Computed values

* Ta₂Mo₂CN (#164), B_C center, 1/4 substitution: DFT-PBEsol average DOS within approximately ±0.4 eV of the Fermi level 0.531 states/eV per atom
* NbVW2 (F-43m), neutral Nb-on-W antisite (next to 4 V and 4 W), 32-atom cell: TM average DOS within approximately ±0.4 eV of the Fermi level 0.929 states/eV per atom
* Sr₂Pd₄CuSn₃ (#115), Pt_Pd center (site 1 of 3), 1/16 substitution: HSEsol average DOS within approximately ±0.4 eV of the Fermi level 0.416 states/eV per atom
* Mg₂Ni₃B (#166), neutral V_Mg center, periodic cell with 24 atoms: AM05 average DOS within approximately ±0.4 eV of the Fermi level 0.552 states/eV per atom